Computed values

dissociation of N(CH3)2* into CH3NCH2* and H* on N-terminated ε-TaN(10-11) / optB88-vdW//rev-vdW-DF2 (remark: the same calculation in rev-vdW-DF2 missed its lab check) / transition-state energy relative to the adsorbed reactant: 1.00 eV